DFT results

| formula | symmetry | system | functional | result |
|---|---|---|---|---|
| HfZr2STe5 | Cm, monoclinic | sheet, 1 monolayer | r2SCAN+D3(BJ) | near-Fermi-level density of states (DOS, window half-width ≈ 0.2 eV) 0.197 states/eV per atom |
| La3In2Ga2 | C2/m | (001) surface, 7.8 Å film | optPBE-vdW | near-Fermi-level density of states (DOS, window half-width ≈ 0.2 eV) 1.089 states/eV per atom |
| tin (Sn) | P6_3/mmc, hexagonal | (0001)-oriented surface, H-terminated 22.7 Å slab | DFT-PBEsol | near-Fermi-level density of states (DOS, window half-width ≈ 0.2 eV) 0.026 states/eV per atom |
| Pd4Ni2Ge2Si | Amm2, orthorhombic | - | DFT-PBEsol | near-Fermi-level density of states (DOS, window half-width ≈ 0.2 eV) 0.257 states/eV per atom; arithmetic mean of the Voigt and Reuss shear moduli 59.78 GPa; E_Hill 162.4 GPa; Poisson's ratio (Voigt–Reuss–Hill average) 0.359; longitudinal sound speed in the polycrystalline material 5.245 km/s; transverse sound velocity vt of the polycrystalline aggregate 2.462 km/s |